Task: estimate the r2SCAN+U+rVV10 result for O5 V2 in C2/m (temperature: 300).
Answer: lattice thermal conductivity in r2SCAN+U with dispersion forces at 300 K in the best direction 7.9 W/(m K), mean lattice thermal conductivity with one isotope of each element at 300 K by the Boltzmann equation in r2SCAN+U 4.74 W/(m K), share of the heat-carrying phonons' scattering that is by four-phonon collisions at 300 K by the Boltzmann equation in r2SCAN+U 18.0 %, free path beyond which half of the heat is carried at 300 K by the Boltzmann equation in r2SCAN+U 16.0 nm, lattice thermal conductivity along a at 300 K by the Boltzmann equation in r2SCAN+U 5.42 W/(m K) and lattice thermal conductivity along b at 300 K by the Boltzmann equation in r2SCAN+U 7.86 W/(m K)
As measured, O5 V2 (Pmmn) has a thermal conductivity of 4.4 W/(m K) (298 K).